Calculated properties

DFT-HSE06 run on molecule of O2 occupying an interstice of an amorphous InGaZnO4 network quenched at 3 kelvin per picosecond, adjacent to a void, where the 0 charge state is a spin-triplet O2 molecule with one O coordinated to Zn at 2.43 Å and the other to no cation (remark: a learned potential made the glass; not checked against measurements, and a related check on crystals missed; one site in one model) finished: Ec − ε(−1/−2) = 0.58 eV